Calculated properties

[r2SCAN+rVV10] stannite Cu2ZnSiTe4 (I-42m): CBM effective mass = 0.23 m_0
[r2SCAN+rVV10] Bi3InSe6 (P21/m): CBM effective mass = 0.32 m_0
[r2SCAN] Cd3ZnO4 (P-43m): CBM effective mass = 0.07 m_0
[r2SCAN+rVV10] TlS2O6F2 (P-3): CBM effective mass = 14.00 m_0
[r2SCAN+U] Mo2O2(PO4)(P2O7) (C2/c): CBM effective mass = 4.10 m_0
[r2SCAN] Nd2(HPO3)3·H2O (P2_1/c): CBM effective mass = 8.50 m_0
[r2SCAN] AgTiWO6 (C2/c): CBM effective mass = 2.10 m_0
[r2SCAN] NaGeS2 (P2/m): CBM effective mass = 0.33 m_0
[r2SCAN+U] MnF3 (P321): CBM effective mass = 2.70 m_0
[r2SCAN] HoAuO3 (P2_1/m): CBM effective mass = 1.10 m_0
[r2SCAN] Mg3CrN3 (Cmcm): CBM effective mass = 1.50 m_0
[r2SCAN] Na3VOS3 (Pnma): CBM effective mass = 5.10 m_0
[r2SCAN+rVV10] UHCl2 (P6_3/mmc): CBM effective mass = 3.00 m_0
[r2SCAN] TaMnCoGa (F-43m): CBM effective mass = 1.70 m_0
[r2SCAN+U+rVV10] Rb2AgCrCl6 (Fm-3m): CBM effective mass = 0.92 m_0
[r2SCAN] AlTiVO6 (P4_2nm): CBM effective mass = 3.50 m_0
[r2SCAN] P2SeO7 (Pa-3): CBM effective mass = 1.50 m_0
[r2SCAN+rVV10] RbTlMgCl6 (P312): CBM effective mass = 1.20 m_0
[r2SCAN] LiNbAs2O6 (C2): CBM effective mass = 4.20 m_0
[r2SCAN+rVV10] Cs2TeS2 (Cmc2_1): CBM effective mass = 0.62 m_0
[HSE06] 2H-TaSe2: CBM effective mass = 0.96 m_0
[r2SCAN] LaGdS3 (Pnma): CBM effective mass = 0.49 m_0
[r2SCAN] Ba(BrO3)2 (C2/c): CBM effective mass = 1.60 m_0
[r2SCAN+rVV10] Ca2ZnSbP (P21/m): CBM effective mass = 0.67 m_0